Computed values

Compound; System; Functional; Remark; Result
near-interfacial V_O defect with one N atom added, a-SiO₂ on a-InGaZnO₄; 6.3 Å into the a-InGaZnO₄ from interface 2; r2SCAN meta-GGA; "one site in one model; the glass itself may hold the carrier; includes a wider rearrangement of the stack; an unsure charge correction; the same calculation in HSE06 missed its lab check"; E(+3/+2) − E_V, with E_V of amorphous InGaZnO₄ 1.26 eV
interstitial oxygen near the interface between amorphous Al₂O₃ and the underlying amorphous InGaZnO₄; in a-InGaZnO₄, 6.0 Å from interface 2, bonded to 2 O when q = +2 and to 1 Ga + 3 In + 1 Zn when q = -2; HSE06 hybrid DFT; "one site in one model; the glass itself may hold the carrier; includes a wider rearrangement of the stack; the defect moves or rebonds away from this site; not converged with the cell's size; this method missed its lab check"; "E(0/-2) − E_V, with E_V of amorphous InGaZnO₄ 1.77 eV; trap depth below the conduction band of amorphous InGaZnO₄, 0/-2 transition 0.85 eV; E(0/-2) − E_V, with E_V of amorphous Al₂O₃ 1.70 eV; trap depth below the conduction band of amorphous Al₂O₃, 0/-2 transition 3.73 eV"